Calculated properties

crystal  symmetry  observed  functional  shear modulus (Hill average) [GPa]  Young's modulus (Hill average) [GPa]  elastic constant C11 [GPa]  elastic constant C12 [GPa]  elastic constant C13 [GPa]  elastic constant C33 [GPa]
gamma-TiAl  P4/mmm  TiAl (L1_0 (gamma), P4/mmm): Young's modulus = 174.1 GPa (polycrystal, 298 K, single-phase, composition off-stoichiometric, electropolished, tensile test); TiAl (γ, P4/mmm): shear modulus = 70.1 GPa  PET-OMat-S (machine-learned potential)  62.19  157.0  181.2  62.26  90.26  144.7